Crystal & Symmetry & Case & Method & Remark & Calculated minimum vertical band gap [eV] \\
\hline
HgCdS$_{2}$ & P3m1, #156 & -2% strain applied along the [11$\bar{2}$0] axis & DFT-LDA & doubtful: the gap is so narrow that the bands may be crossed or inverted & 0.141 \\